Simulation summary

Formula; System; Functional; Remark; Result
the Si vacancy on Si-terminated C40 TaSi2(10-10); top atoms shifted to the lowest form found in the cut's own cell; r2SCAN + transition-state theory with r2SCAN vibrations; "this method missed its lab check on pure metals' adatoms; a lower form of the defect may exist; this form of the face wouldn't be stable in equilibrium"; "log10 of the defect diffusivity perpendicular to [010] in cm²/s at 300 °C -20.1; base-10 logarithm of the surface mass-transport coefficient δD in cm³ s⁻¹ across [010] at 100 °C, stoichiometric material -42.7; base-10 logarithm of the surface mass-transport coefficient δD in cm³ s⁻¹ across [010] at 300 °C, stoichiometric material -30.8; base-10 logarithm of the surface mass-transport coefficient δD in cm³ s⁻¹ across [010] at 400 °C, stoichiometric material -27.5"
InGaZnO₄ (amorphous, low density, 4.75 g/cm³); "O atom (bonded to 2 Ga and 1 Zn; 3.14 Å from the defect) at interstitial H (charge -1; as a hydroxyl; nearest metals Zn at 2.6 Å, Zn at 2.6 Å, In at 2.7 Å, Ga at 2.8 Å and Ga at 3.1 Å)"; r2SCAN meta-GGA; "such values missed their lab check; a learned potential made the glass; metals trap two of the electrons, and in HSE06 such forms are almost never as stable as charge +1"; "C_Q (e²qQ/h) of ¹⁷O -4.37 MHz; electric-field-gradient (EFG) asymmetry η 0.81"